| compound | symmetry | system | theory | result |
|---|---|---|---|---|
| Y<sub>2</sub>Pt<sub>4</sub>In<sub>3</sub> | P-3m1 | in the unit cell of Y<sub>2</sub>Co<sub>4</sub>In<sub>3</sub> | DFT-PBEsol | density of states N(E) averaged over approximately E<sub>F</sub> ± 0.2 eV 0.387 states/eV per atom |
| HfMnAu6 | C2/m | +1.2% uniaxial strain along [010] | DFT (r2SCAN) | density of states N(E) averaged over approximately E<sub>F</sub> ± 0.2 eV 0.346 states/eV per atom; spin polarisation near the Fermi level -8.91 %; max. atomic spin moment m<sub>s</sub> 4.444 Bohr magnetons; strain energy E<sub>s</sub> 0.469 meV per atom; uniaxial tensile stress (negative in compression) 0.712 GPa |
| Au<sub>2</sub>In<sub>4</sub>Pb | I4mm | - | DFT (r2SCAN) | density of states N(E) averaged over approximately E<sub>F</sub> ± 0.2 eV 0.435 states/eV per atom |
| VNb<sub>6</sub>Au | Amm2 | - | DFT-PBEsol | density of states N(E) averaged over approximately E<sub>F</sub> ± 0.2 eV 0.868 states/eV per atom |